Simulation summary

When the W interstitial in GaN (charge +1, spin 1/2, about Cs symmetry, nucleus: Ga with 4 N at 1.88 to 1.96 Å, 3.51 Å from the atom with the most spin) is calculated with r2SCAN on HSE06 geometries, the nuclear quadrupole coupling constant (NQCC) of gallium-69 is 15.4 MHz and the spin-up minus spin-down electron count in the atom's Voronoi cell is 0.006 electrons.
We ran HSE06 on r2SCAN geometries on an O atom (bonded to 1 In, 1 Ga and 1 Zn at 1.84 to 2.08 Å) in non-crystalline In–Ga–Zn oxide with [In]:[Ga]:[Zn] = 1:4:1 (defect-free, quenched sample 6) (remark: such values missed their lab check; a learned potential made the glass) and found that its ¹⁷O QCC (C_Q) is 4.85 MHz.
When a lone Fe ad-atom on Pd(100) is calculated with transition-state theory on RPBE with PBEsol's prefactor (remark: the same calculation in r2SCAN+rVV10 missed its lab check on barriers; the slab's magnetism may be an artefact), the single-path hopping rate in the most favorable direction at 25 °C is 2.9e-05 s⁻¹, the single-path hopping rate in the most favorable direction at 100 °C is 0.081 s⁻¹, the single-path hopping rate in the most favorable direction at 250 °C is 690 s⁻¹ and the single-path hopping rate in the most favorable direction at 400 °C is 100000 s⁻¹.
When the N interstitial in PbZrO₃ (Pbam, No. 55) is calculated with r²SCAN, the nitrogen Bader net charge at a total defect charge of +5 is 0.52 e, the nitrogen Bader net charge at a total defect charge of +3 is 0.40 e, the nitrogen Bader net charge at a total defect charge of 0 is -0.59 e and the nitrogen Bader net charge at a total defect charge of -1 is -0.92 e.
When the recoil ejection of MoS from the surface of initially clean Mo(110) with 7.2 S atoms added per nm² (kick along the outward normal to the group MoS as a whole with ligands that it shared with its neighbours, which has 10 Mo-Mo, 1 Mo-S and 3 S-Mo bonds to the surface and whose Mo lies 1.72 Å below the highest atom, 0.84 nm² cell at 0 K, one trajectory after a recoil of 11.58 eV) is calculated with r2SCAN molecular dynamics, the restoring force on the MoS group at t = 134.19 fs is 1.06 eV/Å, the restoring force on the MoS group at t = 167.7 fs is 0.72 eV/Å, the restoring force on the MoS group at t = 205.92 fs is 0.43 eV/Å and the restoring force on the MoS group at t = 244.14 fs is 0.27 eV/Å.
When polar orthorhombic (Pca21) Hf0.5Zr0.5O2 with Y on 12.5% of the cation sites and compensating vacancies on 3.12% of the O sites ((111) film at 0% biaxial strain, one quasi-random Hf14Zr14Y4O62 cell, uniform polarization reversal with oxygen crossing the cation planes, through Pbcm) is calculated with HSE06 on r2SCAN+rVV10 geometries, the calculated E_g (at the transition state) is 4.9 eV.
We ran ωB97M-V/SMD//B3LYP-D4 with no outer waters on the aqueous species WCl₂(OH)₄²⁻ (octahedral, triplet) and found that its IAO charge on W is 1.56 e, its average Cl ligand charge (IAO) is -0.62 e, its ⟨q_IAO⟩ of the OH ligands is -0.58 e, its maximum hydrogen IAO charge is 0.371 e and its atomic spin population of tungsten is 1.87.
We ran r2SCAN+rVV10 on a Ni dopant on a Mo site in 2H-MoSe₂ and found that its nickel Bader net charge at a total defect charge of +1 is 0.43 e, its nickel Bader net charge at a total defect charge of 0 is 0.38 e, its nickel Bader net charge at a total defect charge of -1 is 0.38 e and its nickel Bader net charge at a total defect charge of -2 is 0.37 e.